| compound | symmetry | system | theory | remark | result |
|---|---|---|---|---|---|
| hydroxylated TiO₂ (anatase) (001), 4.7 terminal OH/nm^2 | - | reaction O-Ti(NMe2)3* + O3 → O-Ti(NMe2)2(NMeCH2-OOOH)* (oxidant's insertion; following O-H* + Ti(NMe2)4 → O-Ti(NMe2)3* + HNMe2; the grafted Ti is bonded to one O of the surface), A = 1.28 nm² per surface cell | r²SCAN+rVV10 | not checked against measurements; an electron probably moves on adsorption; the starting surface has a lower form; the surface has already gained unpaired spins | adsorption energy before reaction (negative if bound) -1.34 eV |
| corundum-type Ga₂O₃ | - | sulfur atom occupying an oxygen lattice site (S_O), BTE-RTA at 300 K, neutral defect density of 1e20 cm^-3 | HSE06 (partly with r²SCAN force constants) + T-matrix and Boltzmann transport | the same calculation in r2SCAN missed its lab check | phonon frequency (below which 50% of the heat is carried) 2.5 THz; phonon mean free path (below which 50% of the heat is carried) 58 nm |
| heavily Te-doped AlN (P6₃mc) at a doping level of 6.7×10²⁰ cm⁻³ (1.39% of N replaced) | - | periodic array of neutral dopants, undoped r2SCAN lattice, site symmetry m, no SOC | TASK on r²SCAN geometries | not checked against measurements; one dopant per cell can't show mixed charge states | number of free carriers per dopant in the host's bands 0.00 |
| MoP | P-6m2 | Ca on Mo's site, rich limits set by the pure elements or spontaneous vacancies, ignoring other compounds | r2SCAN | not checked against measurements | solution energy (Mo-rich, Ca from bulk Ca) 1.53 eV; solution energy (P-rich, Ca from bulk Ca) 0.12 eV |